Computed values

Within GGA-PBEsol, Y2Ir4RhB4 (space group Fmmm) (remark: doubtful: the average over energy may be far from the value at the Fermi level itself, and can even change the other way) is found to have a mean density of states in a window of roughly ±0.4 eV centred on E_F of 0.272 states/eV per atom.
Within HSE06, a hexagonal AlCo3Nb2(10-10) slab (space group No. 194) (film 4.2 angstroms in thickness) is found to have a work function φ of 3.80 eV.